First-principles data

clean Si(001)-(2×1) with one subsurface P atom just below the reaction site, reaction SiH2Cl2(g) → SiHCl2* + H* (dissociative adsorption) at the two atoms of one dimer (bare Si and bare Si), 2.36 nm² cell by transition-state theory on rev-vdW-DF2//r2SCAN+rVV10 (remark: r2SCAN+rVV10 missed its lab check on barriers) => log10 k_ads→TS (k in s⁻¹) at 800 °C 10.7, log10 k_ads→TS (k in s⁻¹) at 1000 °C 10.9
AlCl3 bound to hydroxylated monoclinic HfO2(001), areal density of bridging OH 7.6/nm², coverage 0.95 per nm², reacted: split into AlCl2 (on Hf and O) and Cl (on Hf), 1 Al-Cl bond opened by RPBE-D3//r2SCAN+rVV10 (remark: not checked against measurements; counts from the monomer, though the vapour can be largely dimers; other products may be lower) => energy of reactive adsorption from the gas phase, negative for exothermic adsorption -2.52 eV
non-crystalline Si3N4 with 4.3 surface NH2 and 4.3 surface NH per square nanometer, reaction Ru(PhEt)(Et-chd) → Ru(PhEt)* + Et-chd (Ru(PhEt)(Et-chd) = (1-ethyl-1,4-cyclohexadiene)(ethylbenzene)ruthenium) at a full inhibitor layer of acetylacetone (enol) (bound by Hacac + NH2* → C5H7O2* + NH3; 3.4 per nm²), less one molecule per cell,, 1.16 nm² cell by optB88-vdW//r2SCAN+rVV10 (remark: not checked against measurements; its edge-sharing tetrahedra may be unusually reactive; one patch of a glass that a learned potential made; the slab has a lower form) => ΔE_rxn (separated reactants → separated products) 1.98 eV
Mo(110)-(2×1)-O (θ = 1/2, 3-fold hollow sites), surface Mo atom (bonded to 2 O and 10 Mo, and to N of the adsorbate; 1.0 Å below the adsorbate-free surface's top heavy atom) beside reacted Hf(NMe2)4 (split into C6H18HfN3 (on Mo and O) and C2H6N (on Mo)), coverage 0.89 per nm² by r2SCAN on r2SCAN+rVV10 geometries (remark: other products may be lower) => Q_Bader of Mo (ground state) 0.81 e, Q_Bader of Mo (final state, incl. core-hole charge) 0.35 e